First-principles data

Crystal & System & Theory & Remark & Activation barrier from the separately adsorbed reactants [eV] \\
\hline
reaction Cu(iPr-amd)* + H* → Cu* + HiPr-amd* on Cu(111) & HiPr-amd: N,N'-diisopropylacetamidine, iPr-amd: N,N'-diisopropylacetamidinate & rev-vdW-DF2 & this method missed its lab check; the saddle is only one stage's, and another may be higher; DFT didn't follow the whole path & 0.77 \\